First-principles data

| formula | symmetry | case | method | remark | energy relative to the parallel start [meV per V atom] |
|---|---|---|---|---|---|
| ordered Mg0.5Zn0.5VO3 | Amm2, orthorhombic | spins up-up-down | r2SCAN0 | doubtful: the k-mesh, or the interpolation on it, may be too coarse | -0.476 |